First-principles data

SevenNet-l3i5 (machine-learned potential) run on BaMg2O7Ti2 (No. 35) finished: cell volume per atom = 12.0 Å³ per atom
r²SCAN+rVV10 run on NaCrSe2 (R3m), As substituting for Se (site 2 of 2), 1 in 14 finished: total magnetic moment per cell = 20.02 μ_B, maximum local spin moment = 3.069 μ_B
r2SCAN meta-GGA run on zincblende Si0.5Ge0.5 (No. 216), Nb on the Si site (Nb_Si), substitution level 1/27 finished: total magnetic moment per cell = 1 μ_B, maximum local spin moment = 0.686 μ_B
r²SCAN+rVV10+SOC run on ordered AlP0.4Sb0.6 (No. 119) finished: harmonic mean of the directional hole effective masses = 0.234 m_0
HSE06 hybrid DFT run on Se4SnZr, two-dimensional crystal finished: computed maximum gap around the Fermi energy = 1.188 eV, computed E_gap (HOMO-LUMO) = 1.188 eV
r2SCAN meta-GGA run on CCrFe2Sn (No. 123) finished: electronic DOS in a window of about ±0.4 eV centered on the Fermi energy = 0.664 states/eV per atom, spin polarization near the Fermi level = -29.30 %, maximum local spin moment = 1.738 μ_B
DFT (PBEsol) run on MgMoZr2 (No. 123), neutral Mg vacancy (V_Mg), 32-atom simulation cell finished: electronic DOS in a window of about ±0.4 eV centered on the Fermi energy = 0.939 states/eV per atom
GFN1-xTB (tight binding) run on ordered W0.75Mo0.25S0.75Se1.25 (No. 156), neutral S vacancy (V_S) (site 2 of 3), 36-atom simulation cell (remark: doubtful: it relaxed to a cell whose proportions differ from the given one's by over 8%) finished: computed maximum gap around the Fermi energy = 0.410 eV, computed E_gap (HOMO-LUMO) = 0.410 eV
SevenNet-0+D3(BJ) (machine-learned potential) run on cubic Y2O3 (Ia-3), Pb substituting for Y (site 1 of 2), 1 in 16 finished: energy of substitution = 6.92 eV
r2SCAN meta-GGA run on (001) Ge2Zn2Zr surface (No. 63), 7.6-Å-thick slab finished: vacuum work function = 4.64 eV
HSE06+D3 run on H2HgNCl (Pmma) finished: bulk elastic modulus = 35 GPa
DFT (PBEsol) run on GeNi2SiTi (No. 42) finished: electronic DOS in a window of about ±0.4 eV centered on the Fermi energy = 0.713 states/eV per atom
r²SCAN+rVV10 run on PtNiZn3 (C2/c), (001) surface, 8.6 Å film (remark: doubtful: it includes the strain energy of another functional's geometry) finished: specific surface energy = 1.63 J/m2
r2SCAN meta-GGA run on beta-nickel pyrophosphate, neutral O vacancy (V_O) (site 2 of 3), 33-atom simulation cell (remark: not the ground state) finished: total magnetic moment per cell = 12 μ_B, maximum local spin moment = 1.735 μ_B
r2SCAN meta-GGA run on ordered CaMg0.5Zn1.5 (No. 166), neutral Ca self-interstitial (Ca_i), 24 atoms per supercell, pure elements as reference finished: defect formation enthalpy ΔHf = 1.78 eV
SOGGA run on (100) Na2PS4Tl surface (No. 121), 3.5-Å-thick slab finished: EA = 3.53 eV